Computed values

Compound & Case & Theory & Remark & Result \\
\hline
pristine amorphous InGaZnO$_4$ & reaction TiCl4 → TiCl3* + Cl* (dissociative adsorption), computational cell spanning 1.16 nm^2 & RPBE//r²SCAN+rVV10 & r2SCAN+rVV10 missed its lab check on barriers; a lower path may exist; one patch of a glass that a learned potential made & E$_a$ (from the adsorbed state) 0.22 eV; energy of the activated complex with the isolated reactants taken as zero -0.75 eV; reverse activation energy 0.21 eV \\
hydroxylated (101) surface of α-cristobalite SiO$_2$, 4.9 OH nm⁻², all single silanols & reaction O-V(NMe2)3* + H2O + H2O → O-V(NMe2)2(OH)* + HNMe2 + H2O (co-reactant's ligand exchange; following O-H* + V(NMe2)4 → O-V(NMe2)3* + HNMe2; the grafted V is bonded to one O of the surface), 1.63 nm² simulation cell & rev-vdW-DF2//r²SCAN+rVV10 & r2SCAN+rVV10 missed its lab check on barriers; the reference surface isn't in its lowest form; the reference surface relaxed to a lower form & activation barrier from the adsorbed state 0.34 eV; ΔE‡ measured from the infinitely separated reactants -0.18 eV; E$_b$,rev referenced to the adsorbed products 0.81 eV; maximum uphill energy along the full pathway through desorption, from any state to any later one 0.95 eV \\
clean InN(0001) 2x2, In adatom model & reaction NH3(g) → NH2* + H* (dissociative adsorption; NH2 goes to the In rest atom and H to the In adatom) at an adatom and the nearest rest atom (bare In and bare In), 1.30 nm² simulation cell & RPBE//r²SCAN+rVV10 & r2SCAN+rVV10 missed its lab check on barriers; the path was followed in a higher electronic state & activation barrier from the adsorbed state 1.48 eV \\
H/Ge(110) at a coverage of one H on every top-layer Ge atom & etch step (*Ge)(*GeH)2Ge(NH2) + H2O(g) → (*Ge)(*GeH)Ge(NH2)(OH) + *GeH2 (H2O breaking the Ge-Ge chain bond), lateral cell size: 1.36 nm² & rev-vdW-DF2//r²SCAN+rVV10 & r2SCAN+rVV10 missed its lab check on barriers & energy barrier from the adsorbed reactants to the transition state 2.20 eV; transition-state energy minus the sum of the isolated reactant energies 1.85 eV; reverse activation energy 0.81 eV \\
otherwise clean (110)-oriented GaAs surface & reaction C2H5* + H* → C2H6(g) (recombinative desorption) at two bonded surface atoms (Ga-C2H5 and As-H), 1.35 nm² simulation cell & RPBE//r²SCAN+rVV10 & r2SCAN+rVV10 missed its lab check on barriers; a higher saddle may lie on the way & activation energy barrier (E$_a$) 1.44 eV; E$_b$,rev referenced to the adsorbed products 2.02 eV \\
otherwise hydrogen-covered silicon (001)-(2×1) surface with SB steps in the rebonded configuration & reaction SiH2Cl2(g) → SiH2Cl* + Cl* (dissociative adsorption) at two neighbouring rebonded atoms at a step's foot (bare Si and bare Si), 4.73 nm² simulation cell & RPBE//r²SCAN+rVV10 & r2SCAN+rVV10 missed its lab check on barriers; a lower path may exist & activation barrier from the adsorbed state 0.04 eV; ΔE‡ measured from the infinitely separated reactants 0.22 eV; reverse activation energy 2.16 eV; overall barrier height, largest energy difference between any state and a later, higher one 0.22 eV \\
amorphous Al2O3 with 7.2 F per nm² & ligand transfer F* + Ga(NMe2)3 → NMe2* + GaF(NMe2)2, which hands NMe2 to a top Al atom (originally bonded to 2 O and 2 F), 1.11 nm² cell & RPBE//r²SCAN+rVV10 & r2SCAN+rVV10 missed its lab check on barriers; a higher saddle may lie on the way; one patch of a glass that a learned potential made; the surface is metastable, as it has a lower form & intrinsic activation energy (relative to the adsorbed reactant) 1.07 eV; relative energy of the transition state, with the separated reactants as zero 0.61 eV; reverse barrier height referenced to the adsorbed products 0.30 eV; effective activation energy E$_a$,eff (largest uphill climb from any state to a later one, desorption included) 1.07 eV \\
CdF2(111) & ligand transfer F* + BCl3 → Cl* + BFCl2, which hands Cl to a top Cd atom (originally bonded to 7 F), 1.50 nm² cell & HSE06-D3(BJ)//r²SCAN+rVV10 & r2SCAN+rVV10 missed its lab check on barriers; a barrierless path may exist; the saddle may be that of another motion & intrinsic activation energy (relative to the adsorbed reactant) 0.10 eV; relative energy of the transition state, with the separated reactants as zero -1.48 eV; reverse barrier height referenced to the adsorbed products 0.25 eV \\
fluorinated wurtzite ZnO(10$\bar{1}$0) with 11.9 F/nm² & ligand transfer F* + BF2Cl → Cl* + BF3, which hands Cl to a top Zn atom (originally bonded to 4 F and 1 O), in-plane supercell area: 1.34 nm2 & r²SCAN+rVV10 & this method missed its lab check on barriers; no saddle was found; the barrier from the intact adsorbed state is unknown; the surface is metastable, as it has a lower form & reaction barrier with respect to the path's starting point 0.00 eV; effective activation energy E$_a$,eff (largest uphill climb from any state to a later one, desorption included) 0.99 eV \\
hydroxylated (010) surface of β-Ga$_2$O$_3$ with terminal and bridging OH densities of 5.8 and 5.8 nm⁻², respectively & reaction OH* + N2H4 → NHNH2* + H2O (surface group's replacement), 1.37 nm² simulation cell & RPBE//r²SCAN+rVV10 & not checked against measurements; the barrier may be largely the molecule's release from another site & activation barrier from the adsorbed state 1.09 eV; ΔE‡ measured from the infinitely separated reactants 0.58 eV; E$_b$,rev referenced to the adsorbed products 0.01 eV \\
3/4-ML Cl-covered GaN(0001) (ML = one Cl per top Ga) & ligand transfer Cl* + HCOOH → HCOO* + HCl, which hands HCOO to a top Ga atom (originally bonded to 3 N and 2 Cl), in-plane supercell area: 1.05 nm2 & rev-vdW-DF2//r²SCAN+rVV10 & r2SCAN+rVV10 missed its lab check on barriers; a higher saddle may lie on the way; the polar slab has an unscreened field & intrinsic activation energy (relative to the adsorbed reactant) 1.16 eV; relative energy of the transition state, with the separated reactants as zero 0.71 eV \\
bare Co(0001) & reaction TaCl5 → TaCl4* + Cl* (dissociative adsorption), 0.84 nm² cell & RPBE//r²SCAN+rVV10 & r2SCAN+rVV10 missed its lab check on barriers & activation barrier from the adsorbed state 0.08 eV; ΔE‡ measured from the infinitely separated reactants -0.45 eV; reverse activation energy 0.31 eV \\
(000$\bar{1}$)-oriented 4H-SiC in which every outermost carbon atom carries one hydrogen atom & etch step H2O2(g) → H2O (near the surface, with no covalent bond to it) + O (on the site's neighbour Si and a further C), with the surface's Si-C parted (the first reaction of H2O2 near the C-Si back bond of (*Si)3CH), lateral cell size: 0.98 nm² & RPBE//r²SCAN+rVV10 & r2SCAN+rVV10 missed its lab check on barriers; a structure isn't fully relaxed; another bond may react more easily; on the hexagonally stacked one of this polytype's two terraces & energy barrier from the adsorbed reactants to the transition state 1.78 eV; transition-state energy minus the sum of the isolated reactant energies 1.89 eV; reverse activation energy 3.19 eV; ΔE‡_overall (maximum of E$_j$ − E$_i$ with state j after state i) 1.89 eV \\
hydroxylated m-HfO$_2$($\bar{1}$11) (2.3 terminal OH, 2.3 bridging OH and 2.3 H$_2$O per nm²) & reaction O-H* + Ta(NMe2)5 → O-Ta(NMe2)4* + HNMe2 (first ligand exchange), 1.31 nm² simulation cell & r²SCAN+rVV10 & this method missed its lab check on barriers & activation barrier from the adsorbed state 0.13 eV; ΔE‡ measured from the infinitely separated reactants -0.83 eV; E$_b$,rev referenced to the adsorbed products 0.49 eV \\
Nb(110) clean surface & reaction N2H4 → NH2* + NH2* (dissociative adsorption), 1.23 nm² simulation cell & r²SCAN+rVV10 & this method missed its lab check on barriers & activation barrier from the adsorbed state 0.28 eV; ΔE‡ measured from the infinitely separated reactants -1.44 eV; reverse activation energy 3.66 eV \\
amorphous phase of In$_2$O$_3$ & reaction In-O + H2 → In-H + H-O of one molecule with one In-O bond, a single bond of length 2.13 Å selected for low TS energy, target In bound to 5 O, departing O bound to 4 In at 102°, 112° and 141° from the bond & r²SCAN on r²SCAN+rVV10 geometries & barely checked against measurements; a learned potential made the glass; other bonds change too; probably about 0.2 eV too low, to judge by coupled cluster on molecules; the search is unsure in glasses with a metal; reducing the cations instead may be far more favourable; next to no barrier is left with zero-point energy & activation energy relative to the molecule's lowest-energy state next to the bond 0.02 eV \\